Simulation summary

Crystal  Symmetry  Method  ΔHf [eV/atom]
TiNi2Si2  P4/mbm  PET-OMat-S (machine-learned potential)  -0.5
Ba2In3Ge  R-3m, no. 166  DFT (r2SCAN)  -0.5